Simulation summary

Formula & Symmetry & Case & Method & Computed band gap [eV] \\
\hline
double perovskite Ba2ZnMoO6 & - & - & PBE & 2.24 \\
FeCo2Ni & P4/mmm & - & r2SCAN & 0.00 \\
AlVSe4 & P2/m & - & PBE+D3(BJ) & 0.00 \\
MoSeTe & - & nanosheet, parallel-stacked bilayer with Te in the hollow position & rev-vdW-DF2 & 0.73 \\
Hf3Ti & P4/mmm & - & LDA & 0.00 \\
BiSbSe3 & - & nanosheet, 2L, θ = 180°, Se atop Se & HSE06+D3(BJ) & 0.91 \\
tin disulfide & - & nanosheet & PBE+D3(BJ) & 1.57 \\
AgAu & P4/mmm & SL with (m, n) = (3, 3) & PBEsol & 0.00 \\